Calculated properties

crystal & symmetry & system & theory & remark & result & experiment \\
\hline
α-cobalt metal & P6₃/mmc & (0001) slab, 9.9 Å thick film & EAM (force field) & - & specific surface energy 2.3 J/m^2 & Co (β (HCP), P63/mmc): mean surface energy = 2.1 J/m² \\
La4Sc & I4/mmm & (101) surface, 3.6 Å film & DFT-HSE06 & - & work function 3.0 eV & - \\
Ru5Rh & R32 & (10-10) surface, 8.1 Å film & HISS & - & work function 4.3 eV & - \\
WNi3Zn2 & P4/mmm & (101) surface, 10.3 Å film & DFT-r2SCAN & - & work function 4.4 eV & - \\
InTaO4 & C2/m & (001) surface, 19.9 Å film & DFT-PBEsol & - & ionization energy 8.2 eV & - \\
Sr5SSe4 & I4/mmm & - & DFT-PBEsol & without LO-TO splitting & highest optical phonon frequency at Γ 230 1/cm & - \\
SrTe₃ & P4̄2₁m & Br_Te center (4-fold site), substitution level 1/24 & DFT-HSE06 & - & calculated widest DOS gap near the Fermi level EF 0.979 eV; calculated E_gap (HOMO-LUMO) 0.000 eV & - \\
MoAl₅ & P6₃22 & Mn_Mo center, 12.5% Mn-doped & DFT-r2SCAN & - & lattice constant a 4.859 Å; cell parameter along the c axis 8.806 Å; avg. dopant–NN distance (12 neighbors) 2.736 Å; relative change in volume per atom -0.854 % & - \\